DFT results

## OH-terminated amorphous HfO2 (6.7 OH nm⁻²), band of the O-H stretch of hydrogen-bonded OH bonded to two Hf (the lower in wavenumber of 2 such; one mode per cell) at the reacting site after the step O-H* + O-HfCl3* → (O)2HfCl2* + HCl (earlier: HfCl4 binds at O-H and loses Cl as HCl), cell covering 1.2 square nanometres
GGA-PBEsol results
remark: one small patch, and a learned potential made the glass; the product may have lower forms
mean length of the stretching bonds: 0.988 Å

## bare (10-10)-oriented β-Si3N4 surface, Cl atom (bonded to Si of the surface) of reacted SiMe3Cl (split into C3H9Si (on N) and Cl (on Si)), coverage = 0.76/nm2
r²SCAN ΔSCF on r²SCAN+rVV10 geometries results
remark: not checked against measurements; other products may be lower
core-level Cl 2p3/2 binding-energy shift (relative to Cl bonded to Si in gaseous SiMe3Cl): 0.06 eV
initial-state part of the Cl 2p3/2 shift (relative to Cl bonded to Si in gaseous SiMe3Cl): 1.23 eV
final-state (screening) part of the Cl 2p3/2 shift (relative to Cl bonded to Si in gaseous SiMe3Cl): -1.17 eV

## gas-phase reaction Ir(cod)Cp + N2H4 → Ir(NH2NH)(cod) + CpH, cod: 1,5-cyclooctadiene
PW6B95-D3(BJ)//ωB97X-D3(BJ) results
remark: the same calculation in ωB97M-V missed its lab check on transition metals' reaction enthalpies
reaction enthalpy at 298 K: 144.8 kJ/mol

## W_Ga + H near the interface of amorphous HfO2 on amorphous InGa3Zn2O8, 1.5 angstroms inside the InGa3Zn2O8 (amorphous) from interface 1
HSE results
remark: one site in one model; includes a wider rearrangement of the stack; not checked against measurements
binding energy (positive if bound) relative to interstitial H 4.9 Å into the amorphous InGa3Zn2O8 (Fermi level at the VBM of amorphous InGa3Zn2O8): 0.45 eV
binding energy (positive if bound) relative to interstitial H 4.9 Å into the amorphous InGa3Zn2O8 (Fermi level at the CBM of amorphous InGa3Zn2O8): 0.45 eV

## rutile (titanium dioxide), W_Ti, charge 0, spin 1, about Cs symmetry, nucleus: Ti with 6 O at 1.93 to 2.00 Å, 3.56 Å from the atom with the most spin
r²SCAN on HSE06 geometries results
net spin on the atom (in its Voronoi cell): 0.071 electrons

## silanol-terminated SiO2 (α-cristobalite, (101) face) with 4.9 single ≡Si–OH sites per nm², Al atom (in C2H6Al; bonded to H and C, and to 2 O of the surface) of the adsorbed product of the step O-AlEt2* → O-AlHEt* + CH2=CH2 (earlier: AlEt3 monomer binds at O-H and loses Et as C2H6), coverage = 0.61/nm2
HSE06 ΔSCF on r²SCAN+rVV10 geometries results
remark: its lab check passed, but had no case like this; its calibration, in a metal, may not carry over; the product may have lower forms
core-level Al 2p3/2 binding energy (from the vacuum level of the adsorbate-free surface, calibrated to one measured line): 79.16 eV

## 4H-silicon carbide (space group P6_3mc, no. 186), Mg_Si–Ge_Si complex, at the h site of Si and the k site of Si, spin moment 2 μB in charge state 0 and 1 μB in charge state -1
DD-r²SCAN results
remark: the pair isn't bound at some charges; such values missed their lab check
emission width at 0 K (electron capture at charge 0): 0.37 eV

## In-Ga-Zn oxide (amorphous, 3:1:2 metal atomic ratio), In atom (bonded to 6 O; 3.92 Å from the defect) (the higher in coupling of 2 such) at interstitial H (charge -1; as H on metal; nearest metals Zn at 1.7 Å, In at 1.9 Å, In at 2.2 Å, In at 2.8 Å and In at 3.2 Å)
r²SCAN results
remark: such values missed their lab check, which had only other elements; a learned potential made the glass; usually not the lowest form at this charge
quadrupole coupling C_Q of ¹¹⁵In: 157 MHz
field-gradient asymmetry η: 0.84

## substitutional F on the O site in amorphous In-Ga-O (In:Ga = 1:5), on a fourfold-coordinated O site with Ga neighbors at 1.89, 1.93, 2.06 and 2.28 Å in the defect-free host
HISS results
remark: a learned potential made the glass; not checked against measurements; one site in one model; includes a lasting rearrangement of the glass
Fermi level, counted upwards from the conduction band minimum, at which the ion takes two electrons and parts into a neutral O vacancy and a distant ion (charge +1): 0.47 eV

## amorphous In-Zn oxide (In:Zn = 2:1), O atom (neighbours In at 2.04 Å (which has 6 O), In at 2.08 Å (5 O), In at 2.23 Å (3 O); 2.43 Å from the defect) at an O vacancy with one H 2.8 Å away (charge -1; as H on metal; the missing O was bonded to 3 In; the metals nearest to the vacant site are In at 1.4 Å, Zn at 2.0 Å, Zn at 2.4 Å, In at 2.5 Å and Zn at 3.2 Å)
HSE06 on r²SCAN geometries results
remark: such values missed their lab check; a learned potential made the glass; the structure isn't a minimum in HSE06; it may ionize in a larger cell; metals trap two of the electrons, and in HSE06 such forms are almost never as stable as charge +1
quadrupole coupling C_Q of ¹⁷O: 4.16 MHz
field-gradient asymmetry η: 0.11

## amorphous InGaZnO4 (cooled at 3 K/ps), Ga atom (bonded to 4 O; 2.41 Å from the defect) at interstitial H (charge -1; as a hydroxyl; nearest metals Ga at 2.4 Å, Zn at 2.4 Å, In at 2.5 Å, In at 2.8 Å and Ga at 3.3 Å)
LAK on r²SCAN geometries results
remark: such values missed their lab check; a learned potential made the glass; it may ionize in a larger cell; metals trap two of the electrons, and in HSE06 such forms are almost never as stable as charge +1; includes a lasting rearrangement of the glass; the sign means little, as η is near 1
quadrupole coupling C_Q of ⁷¹Ga: 11.1 MHz

## zinc on the aluminum site near the interface of a-Al2O3 on a-In3GaZn2O8, interface 2, depth 2.3 Å into a-Al2O3, 4 oxygen neighbors
HSE results
remark: one site in one model; this method missed its lab check
isotropic O-17 hyperfine coupling of the atom with the most spin (charge state 0): -52.2 MHz

## non-crystalline In-Ga oxide of metal composition In:Ga = 3:1, O atom (bonded to 3 In and 1 Ga; 2.23 Å from the defect) at an O vacancy (charge +2; the missing O was bonded to 2 In and 2 Ga; nearest metals Ga at 2.2 Å, Ga at 2.3 Å, In at 2.3 Å, In at 2.4 Å and Ga at 3.6 Å)
r²SCAN results
remark: not checked against measurements; a learned potential made the glass; without the cell's charged background, about 0.2 eV higher per unit of positive charge; with the core hole its sign may differ
initial-state O 1s binding-energy shift (relative to its element's mean in the defect-free film): 0.84 eV
initial-state O 1s binding-energy shift (relative to the same atom without the defect): 0.56 eV

## the reaction H2O* → OH* + H* on Mo(321) precovered with 9.0 CO per nm², 1.11 nm² cell
r²SCAN+rVV10//rev-vdW-DF2 results
remark: the same calculation in rev-vdW-DF2 missed its lab check on clean surfaces' barriers; the layer has a lower arrangement that the search missed; the layer rearranges into a higher form than its reference, and a lower one may exist; the search may have missed a lower arrangement of the layer
energy of the transition state less that on the clean surface, both relative to the gas: 0.49 eV

## reaction TiCpCl3* → TiCl3* + (Cp)* on Si-terminated C54-TiSi2(111) precovered with 17.6 Ti per nm², 1.36 nm² of surface per periodic cell
rev-vdW-DF2 results
remark: this method missed its lab check on clean surfaces' barriers; the program warned about an electronic state; an adsorbed state may be short-lived; it may split as it lands; DFT didn't follow the whole path
activation barrier from the adsorbed reactant: 0.73 eV

## w-aluminum nitride, V_N–Ca_Al complex, total spin moment of 1 μB in the +1 charge state and 0 μB in the 0 charge state
DD-r²SCAN results
mass-weighted displacement ΔQ between the charge states (+1/0): 3.48 amu^½ Å
largest displacement of an atom between the charge states (+1/0): 0.54 Å

## S_O near the amorphous SiO2/MoS2 monolayer heterointerface, interface 2, depth 4.1 Å into a-SiO2, 2 silicon neighbors
HISS results
remark: one site in one model; shallow levels aren't counted
stable charge across the gap of monolayer MoS2: 0.00 e

## bare GaAs(110), N atom (bonded to 2 C and Si, and to Ga of the surface) of intact adsorbed SiMe2(NMe2)2, coverage 0.74 per nm²
PBEsol ΔSCF on r²SCAN+rVV10 geometries results
remark: not checked against measurements
core-level N 1s binding-energy shift (relative to N bonded to 2 C and Si in gaseous SiMe2(NMe2)2): 0.61 eV

## niobium cluster (n = 2) on a bare alpha-phase Al2O3(0001) substrate, lowest in energy among the flat-lying isomers
r²SCAN+rVV10 results
shortest Nb-Nb distance within the cluster: 2.46 Å
shortest distance to a surface O atom: 2.17 Å
net Bader charge on the cluster: 1.28 e
net Hirshfeld spin moment on the cluster: 3.0 μB
adhesion energy against the free cluster frozen in this shape (positive if bound): 5.16 eV

## N2H4 on Ru(0001) with 3.1 Me-amd nm⁻² preadsorbed, 1.59 nm² cell, Me-amd: N,N'-dimethylacetamidinate
optB88-vdW//rev-vdW-DF2 results
remark: the same calculation in rev-vdW-DF2 missed its lab check on clean surfaces; the clean surface's cell may differ in width
change in adsorption energy from the clean surface (positive if weaker): 0.95 eV

## gaseous Co((CH3)3CNH)(CO)3
r²SCAN-D4//ωB97X-D3(BJ) results
remark: a ground state's spin is unsure
energy of the singlet relative to the triplet: -15.9 kJ/mol

## otherwise H-covered Si(110), band of the Si-H stretch of SiH bonded to three Si (one mode per cell) beside the reacting site before the step Si2H6(g) → SiH3* + SiH3* (at two bonded surface atoms (bare Si and bare Ge)), 1.3 nm² cell
r²SCAN+rVV10 results
remark: not checked against measurements
infrared intensity (per cell, field normal to the surface): 11 km/mol

## bare Co(0001), C atom (bonded to H and 2 C, and to 2 Co of the surface; one of 2 alike) of intact adsorbed RuCp2, coverage 1.19 per nm²
r²SCAN on r²SCAN+rVV10 geometries results
remark: partly dissociated, with a bond stretched by over 18%; at best metastable, as a reacted form is lower
Bader charge of C (ground state): -0.24 e
Bader charge of C (with the core hole, counting its charge): -1.12 e
adsorbate's gain of Bader electrons with the core hole (which overstates the charge transfer): 0.88

## gas-phase dissociation NbO(OH)(OiPr)2⁺ → NbO(OiPr)2 + OH⁺
ωB97M-V//ωB97X-D3(BJ) results
remark: not checked against measurements
dissociation energy at 0 K: 8.74 eV